DFT results

| Compound | Case | Method | Remark | Result |
|---|---|---|---|---|
| bare (0001) face of ruthenium | reaction HfCp2Me2 → Hf(C5H5)Me2* + C5H5* (HfCp2Me2 = bis(cyclopentadienyl)dimethylhafnium), surface cell area 1.01 nm² | r2SCAN+rVV10 | not checked against measurements | ΔE_rxn (separated reactants → adsorbed products) -3.87 eV |
| HCOOH* → HCO* + OH* on Mo(111) | - | rev-vdW-DF2 | not checked against measurements | ΔEr (each adsorbed species calculated separately) -0.77 eV |
| clean (0001) face of beta-Si3N4 | etch step CHF3(g) → CHF (on 1 N) + 2 F (each on 1 Si), with the surface's Si-N parted (CHF3 breaking its C-F bond), cell area 1.50 nm² | RPBE//r2SCAN+rVV10 | not checked against measurements; the surface is metastable, as it has a lower form | ΔE_rxn from isolated reactants to product -4.60 eV |
| dried amorphous SiO2 surface exposing strained Si sites (free OH density 1.4 nm⁻²) | reaction O-H* + Ru(tmm)(CO)3 → O-Ru(CO)3(tmm·H)* (Ru(tmm)(CO)3 = tricarbonyl(trimethylenemethane)ruthenium) at a full inhibitor layer of aniline (bound by aniline → C6H6N* + H*; 1.4 per nm²), surface cell area 1.45 nm² | rev-vdW-DF2//r2SCAN+rVV10 | not checked against measurements; one patch of a glass that a learned potential made; the slab has a lower form | ΔE_rxn (separated reactants → adsorbed products) -0.44 eV |
| Nb(110) with 3.3 F/nm² on the terrace | etch step *NbF3 + *F → NbF4(g) (the Nb is an adatom, and takes F from the terrace), 1.23 nm² supercell | r2SCAN+rVV10 | not checked against measurements; the initial surface has a lower form; the product is barely a minimum | ΔE_rxn before desorption of the products 0.45 eV |
| bare W(110) | reaction SiMe(NMe2)3 → SiMe(NMe2)2* + NMe2* (SiMe(NMe2)3 = tris(dimethylamino)(methyl)silane), 1.13 nm² cell | optB88-vdW//r2SCAN+rVV10 | not checked against measurements | energy of the adsorbed products relative to the separated reactants, with surface annealing -3.35 eV |
| the reaction SiBr3CH3* → SiBr3* + CH3* on Si-terminated C49-TiSi2(021) (axes a < c < b) | - | optB88-vdW//rev-vdW-DF2 | not checked against measurements | ΔEr (each adsorbed species calculated separately) -0.71 eV |
| CHCCHC* dissociation to 2 CHC* on Cu(111) | - | rev-vdW-DF2 | not checked against measurements | ΔEr (each adsorbed species calculated separately) 0.27 eV |
| elementary step cyclo-C5* → CCCCC* on the Rh(211) surface | ring-C5: a ring of bare carbon atoms | optB88-vdW//rev-vdW-DF2 | not checked against measurements; the surface itself rearranges | ΔEr (each adsorbed species calculated separately) -1.33 eV |